DFT results

Q: What does DFT (LDA) give for rock salt GaN (no applied stress or strain) (remark: the same calculation in r2SCAN+rVV10 missed its lab check)?
A: The energy relative to the wurtzite phase is 880.6 meV per formula unit.

Task: estimate the r2SCAN+rVV10 result for one Ar atom in amorphous HfO2 network (remark: not checked against measurements; a learned potential made the glass).
Answer: solution energy at the lowest site (from the free gas, negative if bound, median over 5 cells) 1.58 eV and solution energy at the lowest site with zero-point energy (from the free gas, negative if bound, median over 5 cells) 1.62 eV

Task: estimate the rev-vdW-DF2 result for Ti(C6H6)2 adsorbed on Si-terminated C49-TiSi2(021) (axes a < c < b).
Answer: longest Ti-C bond length within the adsorbate 2.33 Å and longest C-C bond length within the adsorbate 1.43 Å

Task: estimate the ωB97M-V//ωB97X-D3(BJ) result for the gas-phase dissociation Ga(NEtMe)2⁺ → Ga(NEtMe)⁺ + NEtMe (remark: not checked against measurements).
Answer: dissociation energy at 0 K 2.43 eV

Q: What does transition-state theory with Eckart tunneling on CCSD(T)//ωB97X-D3(BJ) (ωB97X-V for some structures) give for the gas-phase reaction MoF6 + HCOOH → Mo(HCOO)F5 + HF (remark: the same calculation in ωB97M-V missed its lab check on rates; its basis overbinds saddles with such heavy atoms, so the barrier is probably too low)?
A: The log10 of the rate constant in cm³ molecule⁻¹ s⁻¹ (100 °C, high-pressure limit) is -20.0, the log10 of the rate constant in cm³ molecule⁻¹ s⁻¹ (200 °C, high-pressure limit) is -18.7, the log10 of the rate constant in cm³ molecule⁻¹ s⁻¹ (300 °C, high-pressure limit) is -17.8 and the log10 of the rate constant in cm³ molecule⁻¹ s⁻¹ (400 °C, high-pressure limit) is -17.2.

Q: What does RPBE//r2SCAN+rVV10 give for the reaction 1/2 H2(g) → H(surface) on Rh(111) surface carrying 4.0 adsorbed hydrogen atoms per nm², with no termination before adsorption (A = 0.75 nm² per surface cell) (remark: r2SCAN+rVV10 missed its lab check; r2SCAN+rVV10's magnetism here may be an artefact)?
A: The mean reaction energy (from zero up to this coverage) is -0.37 eV and the mean reaction energy (from 1.3 per nm² up to this coverage) is -0.37 eV.

Task: estimate the r2SCAN+rVV10 result for tetragonal (P42/nmc) ZrO2 with Y on 3.12% of the cation sites and F on 1.56% of the anion sites (stress-free, one quasi-random Zr31YO63F cell) (remark: this method missed its lab check).
Answer: mean static permittivity (at fixed strain) 48.5, lowest principal static permittivity (at fixed strain) 18.4, middle principal static permittivity (at fixed strain) 61.5 and highest principal static permittivity (at fixed strain) 65.4

Task: estimate the DFT-r2SCAN result for an O atom (bonded to 4 In; 2.93 Å from the defect) at interstitial H (charge -1; as H on metal; nearest metals In at 1.8 Å, In at 2.1 Å, In at 2.8 Å, In at 2.8 Å and In at 2.8 Å) in amorphous 10:1:1 indium-gallium-zinc oxide (remark: not checked against measurements; a learned potential made the glass; usually not the lowest form at this charge; without the cell's charged background, about 0.2 eV higher per unit of positive charge; with the core hole its sign may differ).
Answer: initial-state O 1s binding-energy shift (relative to its element's mean in the defect-free film) -0.23 eV and initial-state O 1s binding-energy shift (relative to the same atom without the defect) 0.10 eV

Task: estimate the PW6B95-D3(BJ)//ωB97X-D3(BJ) result for the gas-phase abstraction Co(tmeda)Cl2 + CH3 → Co(tmeda)Cl + CH3Cl (tmeda: tetramethylethylenediamine) (remark: the same calculation in ωB97M-V missed its lab check on activation energies).
Answer: activation enthalpy at 298 K (from separated reactants, triplet path) 80.7 kJ/mol

Q: What does DFT-r2SCAN give for an In atom (bonded to 5 O at 2.09 to 2.23 Å) in amorphous 1:3:2 indium-gallium-zinc oxide (melt-quench model no. 3, without defects) (remark: such values missed their lab check, which had only other elements; a learned potential made the glass)?
A: The quadrupole coupling C_Q of ¹¹⁵In is -118 MHz and the field-gradient asymmetry η is 0.09.

Q: What does PBEsol on rescaled r2SCAN geometries give for the point defect I_{i} in Cu (copper) in Fm-3m, #225 (host Cu forced off its site and replaced there by I, exposed to 1 bar I2 gas, compound formation suppressed) (remark: not checked against measurements; the small cell strains the interstitial, raising its energy)?
A: The log10 of the solubility in I atoms per host atom (100 °C) is -83.5, the log10 of the solubility in I atoms per host atom (400 °C) is -47.8 and the log10 of the solubility in I atoms per host atom (800 °C) is -31.2.

Task: estimate the r2SCAN+rVV10 result for the etch step Cl2(g) → Cl (on 1 As) + Cl (on 1 Ga) (Cl2 breaking its Cl-Cl bond) on GaAs (110) surface, no adsorbates (A = 1.35 nm² per surface cell) (remark: not checked against measurements).
Answer: reaction energy (from the separated reactants to the product) -2.90 eV